Computed values

With optPBE-vdW, we obtain for C16H6F4N2O2 (space group P21/c) (at 4 GPa) (remark: doubtful) a hole effective mass m_h* harmonically averaged over directions of 3.177 m0.
Calculations on Sc2Sb4O8BrCl (space group I4/mmm) with DFT (PBEsol) yield a hole effective mass m_h* harmonically averaged over directions of 0.643 m0, an isotropic shear modulus μ (Hill approximation) of 51.72 GPa, a VRH Young's modulus of 130.0 GPa, an elastic stiffness c11 of 284.1 GPa and an elastic stiffness c12 of 42.28 GPa.
With AM05, we obtain for rock salt barium monoxide a hole effective mass m_h* harmonically averaged over directions of 0.999 m0.
Calculations on Sc2S2Te (space group Immm, #71) with DFT (PBEsol) yield a hole effective mass m_h* harmonically averaged over directions of 0.247 m0.